First-principles data

| crystal | symmetry | case | method | result |
|---|---|---|---|---|
| C17H22B10 | P-1 | at 4 GPa | HSE06+D3(BJ) | calculated band gap 2.3 eV |
| ordered Mg0.5Cd0.5S | Pmn21 | - | r²SCAN | V/N 24 Å³ per atom |
| AgKC2N2 | R-3m | - | HSE06 | calculated band gap 4.6 eV |
| sodium scandium ruthenium hydride (NaScRuH6) | F-43m | - | WC | V/N 8 Å³ per atom |